Calculated properties

MgPtSn [F-43m] by r2SCAN -> minimum optical phonon frequency ω_min at the Γ point (imaginary modes negative) 144.0 cm⁻¹
MgCdHgZnSe4 [Pm] by HSE06 -> minimum optical phonon frequency ω_min at the Γ point (imaginary modes negative) 31.15 cm⁻¹
Sc2HfO [P63/mmc] by SevenNet-0 (machine-learned potential) (remark: doubtful: it relaxed to a cell whose proportions differ from the given one's by over 8%) -> minimum optical phonon frequency ω_min at the Γ point (imaginary modes negative) -355.3 cm⁻¹
delafossite LaCuO2 by PBEsol+U -> minimum optical phonon frequency ω_min at the Γ point (imaginary modes negative) 115.8 cm⁻¹